Calculated properties

Li replacing In in c-In2O3 (In site of C2 symmetry, charge state +1, 1 unpaired electrons, carrier scattering excluded, 1×10^20 cm^-3 defects) was studied in PBEsol (partly with r2SCAN force constants) + T-matrix and Boltzmann transport (remark: the same calculation in r2SCAN missed its lab check on dopants that give free carriers; the defect's scattering is probably a little low; leaves out scattering by the defect's spin or reorientation), where its average inverse relaxation time for phonon-defect scattering at 0.5 THz (force-constant change ΔK only) equals 0.32 ns⁻¹, its average inverse relaxation time for phonon-defect scattering at 1 THz (force-constant change ΔK only) equals 6.7 ns⁻¹, its average inverse relaxation time for phonon-defect scattering at 1.5 THz (force-constant change ΔK only) equals 110 ns⁻¹, its average inverse relaxation time for phonon-defect scattering at 2 THz (force-constant change ΔK only) equals 110 ns⁻¹, its average inverse relaxation time for phonon-defect scattering at 3 THz (force-constant change ΔK only) equals 110 ns⁻¹ and its average inverse relaxation time for phonon-defect scattering at 4 THz (force-constant change ΔK only) equals 120 ns⁻¹.

Within r2SCAN + T-matrix and Boltzmann transport, Si on Zn's site in zinc-blende ZnSe (F-43m) (charge +2, no free-carrier scattering, 1e20 defects/cm³) (remark: this method missed its lab check on dopants that give free carriers; the defect's scattering is probably a little low) is found to have an average inverse relaxation time for phonon-defect scattering at 0.5 THz (force-constant change ΔK only) of 0.023 ns⁻¹, an average inverse relaxation time for phonon-defect scattering at 1 THz (force-constant change ΔK only) of 0.45 ns⁻¹, an average inverse relaxation time for phonon-defect scattering at 1.5 THz (force-constant change ΔK only) of 8.1 ns⁻¹, an average inverse relaxation time for phonon-defect scattering at 2 THz (force-constant change ΔK only) of 65 ns⁻¹ and an average inverse relaxation time for phonon-defect scattering at 3 THz (force-constant change ΔK only) of 54 ns⁻¹.

Within r2SCAN + T-matrix and Boltzmann transport, interstitial Cr in 3C-SiC (F-43m) (charge +1, 5 unpaired electrons, no free-carrier scattering, 1e20 defects/cm³) (remark: this method missed its lab check on dopants that give free carriers; the defect's scattering is probably a little low; leaves out scattering by the defect's spin or reorientation) is found to have an average inverse relaxation time for phonon-defect scattering at 2 THz (force-constant change ΔK only) of 0.11 ns⁻¹, an average inverse relaxation time for phonon-defect scattering at 3 THz (force-constant change ΔK only) of 0.63 ns⁻¹, an average inverse relaxation time for phonon-defect scattering at 4 THz (force-constant change ΔK only) of 2.3 ns⁻¹, an average inverse relaxation time for phonon-defect scattering at 6 THz (force-constant change ΔK only) of 15 ns⁻¹, an average inverse relaxation time for phonon-defect scattering at 8 THz (force-constant change ΔK only) of 75 ns⁻¹ and an average inverse relaxation time for phonon-defect scattering at 12 THz (force-constant change ΔK only) of 140 ns⁻¹.

H replacing Sb in GaSb-I (zero net charge, vacancy-interstitial-type complex with hydrogen off-center, concentration 1x10^20 cm^-3) was studied in r2SCAN + T-matrix and Boltzmann transport (remark: this method missed its lab check; rough, as an atom is too loosely held to be harmonic), where its average inverse relaxation time for phonon-defect scattering at 0.5 THz (force-constant change ΔK only) equals 1.8 ns⁻¹, its average inverse relaxation time for phonon-defect scattering at 1 THz (force-constant change ΔK only) equals 52 ns⁻¹, its average inverse relaxation time for phonon-defect scattering at 1.5 THz (force-constant change ΔK only) equals 85 ns⁻¹, its average inverse relaxation time for phonon-defect scattering at 2 THz (force-constant change ΔK only) equals 100 ns⁻¹ and its average inverse relaxation time for phonon-defect scattering at 3 THz (force-constant change ΔK only) equals 170 ns⁻¹.

Within PBEsol (partly with r2SCAN force constants) + T-matrix and Boltzmann transport, an interstitial Fe atom in alpha-Al2O3 (1×10^20 uncharged defects per cm³, each with 2 unpaired electrons) (remark: the same calculation in r2SCAN missed its lab check; leaves out scattering by the defect's spin or reorientation) is found to have an average inverse relaxation time for phonon-defect scattering at 2 THz (force-constant change ΔK only) of 5.8 ns⁻¹, an average inverse relaxation time for phonon-defect scattering at 3 THz (force-constant change ΔK only) of 41 ns⁻¹, an average inverse relaxation time for phonon-defect scattering at 4 THz (force-constant change ΔK only) of 150 ns⁻¹, an average inverse relaxation time for phonon-defect scattering at 6 THz (force-constant change ΔK only) of 250 ns⁻¹, an average inverse relaxation time for phonon-defect scattering at 8 THz (force-constant change ΔK only) of 180 ns⁻¹ and an average inverse relaxation time for phonon-defect scattering at 12 THz (force-constant change ΔK only) of 160 ns⁻¹.

Within HSE06 (partly with r2SCAN force constants) + T-matrix and Boltzmann transport, Cr replacing Al in wurtzite AlN (P6_3mc) (q = -1, S = 4/2, without phonon–carrier scattering, n_def = 1×10²⁰ cm⁻³) (remark: the same calculation in r2SCAN missed its lab check on dopants that give free carriers; the defect's scattering is probably a little low; leaves out scattering by the defect's spin or reorientation) is found to have an average inverse relaxation time for phonon-defect scattering at 2 THz (force-constant change ΔK only) of 1.1 ns⁻¹, an average inverse relaxation time for phonon-defect scattering at 3 THz (force-constant change ΔK only) of 7.0 ns⁻¹, an average inverse relaxation time for phonon-defect scattering at 4 THz (force-constant change ΔK only) of 39 ns⁻¹, an average inverse relaxation time for phonon-defect scattering at 6 THz (force-constant change ΔK only) of 170 ns⁻¹, an average inverse relaxation time for phonon-defect scattering at 8 THz (force-constant change ΔK only) of 96 ns⁻¹ and an average inverse relaxation time for phonon-defect scattering at 12 THz (force-constant change ΔK only) of 85 ns⁻¹.

Within PBEsol (partly with r2SCAN force constants) + T-matrix and Boltzmann transport, an interstitial Ar atom in diamond (C) (neutral charge state, defect density 1×10²⁰ cm⁻³) (remark: the same calculation in r2SCAN missed its lab check; from a small supercell, whose images affect the defect strongly) is found to have an average inverse relaxation time for phonon-defect scattering at 4 THz (force-constant change ΔK only) of 0.12 ns⁻¹, an average inverse relaxation time for phonon-defect scattering at 6 THz (force-constant change ΔK only) of 0.71 ns⁻¹, an average inverse relaxation time for phonon-defect scattering at 8 THz (force-constant change ΔK only) of 10 ns⁻¹, an average inverse relaxation time for phonon-defect scattering at 12 THz (force-constant change ΔK only) of 25 ns⁻¹, an average inverse relaxation time for phonon-defect scattering at 16 THz (force-constant change ΔK only) of 98 ns⁻¹ and an average inverse relaxation time for phonon-defect scattering at 24 THz (force-constant change ΔK only) of 150 ns⁻¹.

Br replacing O in β-Ga2O3 (C2/m) (3-fold O site, two of its bonds to octahedral Ga, q = +1, without phonon-carrier scattering, defect density 1e20 cm⁻³) was studied in PBEsol (partly with r2SCAN force constants) + T-matrix and Boltzmann transport (remark: the same calculation in r2SCAN missed its lab check on dopants that give free carriers; the defect's scattering is probably a little low), where its average inverse relaxation time for phonon-defect scattering at 1.5 THz (force-constant change ΔK only) equals 2.6 ns⁻¹, its average inverse relaxation time for phonon-defect scattering at 2 THz (force-constant change ΔK only) equals 19 ns⁻¹, its average inverse relaxation time for phonon-defect scattering at 3 THz (force-constant change ΔK only) equals 50 ns⁻¹, its average inverse relaxation time for phonon-defect scattering at 4 THz (force-constant change ΔK only) equals 78 ns⁻¹ and its average inverse relaxation time for phonon-defect scattering at 6 THz (force-constant change ΔK only) equals 83 ns⁻¹.

Within PBEsol (partly with r2SCAN force constants) + T-matrix and Boltzmann transport, an interstitial W atom in BN (F-43m) (neutral charge state, defect density 1×10²⁰ cm⁻³) (remark: the same calculation in r2SCAN missed its lab check; from a small supercell, whose images affect the defect strongly) is found to have an average inverse relaxation time for phonon-defect scattering at 3 THz (force-constant change ΔK only) of 3.0 ns⁻¹, an average inverse relaxation time for phonon-defect scattering at 4 THz (force-constant change ΔK only) of 12 ns⁻¹, an average inverse relaxation time for phonon-defect scattering at 6 THz (force-constant change ΔK only) of 130 ns⁻¹, an average inverse relaxation time for phonon-defect scattering at 8 THz (force-constant change ΔK only) of 310 ns⁻¹, an average inverse relaxation time for phonon-defect scattering at 12 THz (force-constant change ΔK only) of 360 ns⁻¹ and an average inverse relaxation time for phonon-defect scattering at 16 THz (force-constant change ΔK only) of 290 ns⁻¹.

Within HSE06 (partly with r2SCAN force constants) + T-matrix and Boltzmann transport, P on O's site in rutile SnO2 (P42/mnm) (charge +3, P relaxed off the site, like an interstitial beside a vacancy, no free-carrier scattering, 1e20 defects/cm³) (remark: the same calculation in r2SCAN missed its lab check on dopants that give free carriers; the defect's scattering is probably a little low) is found to have an average inverse relaxation time for phonon-defect scattering at 1.5 THz (force-constant change ΔK only) of 21 ns⁻¹, an average inverse relaxation time for phonon-defect scattering at 2 THz (force-constant change ΔK only) of 130 ns⁻¹, an average inverse relaxation time for phonon-defect scattering at 3 THz (force-constant change ΔK only) of 200 ns⁻¹, an average inverse relaxation time for phonon-defect scattering at 4 THz (force-constant change ΔK only) of 170 ns⁻¹, an average inverse relaxation time for phonon-defect scattering at 6 THz (force-constant change ΔK only) of 180 ns⁻¹ and an average inverse relaxation time for phonon-defect scattering at 8 THz (force-constant change ΔK only) of 170 ns⁻¹.

Within PBEsol (partly with r2SCAN force constants) + T-matrix and Boltzmann transport, interstitial H in ZnTe (F-43m) (charge -1, no free-carrier scattering, 1e20 defects/cm³) (remark: the same calculation in r2SCAN missed its lab check on dopants that give free carriers; the defect's scattering is probably a little low; rough, as an atom is too loosely held to be harmonic) is found to have an average inverse relaxation time for phonon-defect scattering at 0.5 THz (force-constant change ΔK only) of 1.5 ns⁻¹, an average inverse relaxation time for phonon-defect scattering at 1 THz (force-constant change ΔK only) of 9.2 ns⁻¹, an average inverse relaxation time for phonon-defect scattering at 1.5 THz (force-constant change ΔK only) of 52 ns⁻¹ and an average inverse relaxation time for phonon-defect scattering at 2 THz (force-constant change ΔK only) of 59 ns⁻¹.

Within r2SCAN + T-matrix and Boltzmann transport, N on O's site in wurtzite ZnO (P63mc) (neutral, 1 unpaired electron, 1e20 defects/cm³) (remark: this method missed its lab check; leaves out scattering by the defect's spin or reorientation; the change in the bonds probably reaches beyond the atoms calculated; the longest shear waves are probably too slow) is found to have an average inverse relaxation time for phonon-defect scattering at 0.5 THz (force-constant change ΔK only) of 0.049 ns⁻¹ and an average inverse relaxation time for phonon-defect scattering at 1 THz (force-constant change ΔK only) of 0.56 ns⁻¹.

Mg replacing In in ZnInGaO4 (R3m) (ordered approximant, net defect charge +1 e, 1×10²⁶ defects/m³, e-ph scattering omitted) was studied in HSE06 (partly with r2SCAN force constants) + T-matrix and Boltzmann transport (remark: the same calculation in r2SCAN missed its lab check on dopants that give free carriers; the defect's scattering is probably a little low; the real, disordered material conducts heat much less well), where its average inverse relaxation time for phonon-defect scattering at 0.5 THz (force-constant change ΔK only) equals 0.045 ns⁻¹, its average inverse relaxation time for phonon-defect scattering at 1 THz (force-constant change ΔK only) equals 0.79 ns⁻¹ and its average inverse relaxation time for phonon-defect scattering at 2 THz (force-constant change ΔK only) equals 14 ns⁻¹.

An interstitial Al atom in tetragonal GeO2 (charge +3, defect conc. 1E20 cm-3, w/o free-carrier scattering) was studied in PBEsol (partly with r2SCAN force constants) + T-matrix and Boltzmann transport (remark: the same calculation in r2SCAN missed its lab check on dopants that give free carriers; the defect's scattering is probably a little low), where its average inverse relaxation time for phonon-defect scattering at 1.5 THz (force-constant change ΔK only) equals 4.4 ns⁻¹, its average inverse relaxation time for phonon-defect scattering at 2 THz (force-constant change ΔK only) equals 15 ns⁻¹, its average inverse relaxation time for phonon-defect scattering at 3 THz (force-constant change ΔK only) equals 91 ns⁻¹, its average inverse relaxation time for phonon-defect scattering at 4 THz (force-constant change ΔK only) equals 250 ns⁻¹, its average inverse relaxation time for phonon-defect scattering at 6 THz (force-constant change ΔK only) equals 160 ns⁻¹ and its average inverse relaxation time for phonon-defect scattering at 8 THz (force-constant change ΔK only) equals 150 ns⁻¹.

Sr replacing Si in zincblende Ge0.5Si0.5 (ordered model, charge state 0, off-center Sr after relaxation, akin to a vacancy–interstitial complex, defect density 1e20 cm^-3) was studied in HSE06 (partly with r2SCAN force constants) + T-matrix and Boltzmann transport (remark: the same calculation in r2SCAN missed its lab check; rough, as its electronic state depends on the k-points; the real, disordered material conducts heat much less well; rough, as an atom is too loosely held to be harmonic), where its average inverse relaxation time for phonon-defect scattering at 0.5 THz (force-constant change ΔK only) equals 0.13 ns⁻¹, its average inverse relaxation time for phonon-defect scattering at 1 THz (force-constant change ΔK only) equals 160 ns⁻¹, its average inverse relaxation time for phonon-defect scattering at 1.5 THz (force-constant change ΔK only) equals 10 ns⁻¹, its average inverse relaxation time for phonon-defect scattering at 2 THz (force-constant change ΔK only) equals 94 ns⁻¹, its average inverse relaxation time for phonon-defect scattering at 3 THz (force-constant change ΔK only) equals 150 ns⁻¹ and its average inverse relaxation time for phonon-defect scattering at 4 THz (force-constant change ΔK only) equals 110 ns⁻¹.

An interstitial Zn atom in zincblende InAs (charge +2, defect conc. 1E20 cm-3, w/o free-carrier scattering) was studied in HSE06 (partly with r2SCAN force constants) + T-matrix and Boltzmann transport (remark: the same calculation in r2SCAN missed its lab check on dopants that give free carriers; the defect's scattering is probably a little low), where its average inverse relaxation time for phonon-defect scattering at 0.5 THz (force-constant change ΔK only) equals 0.020 ns⁻¹, its average inverse relaxation time for phonon-defect scattering at 1 THz (force-constant change ΔK only) equals 1.4 ns⁻¹, its average inverse relaxation time for phonon-defect scattering at 1.5 THz (force-constant change ΔK only) equals 50 ns⁻¹ and its average inverse relaxation time for phonon-defect scattering at 2 THz (force-constant change ΔK only) equals 42 ns⁻¹.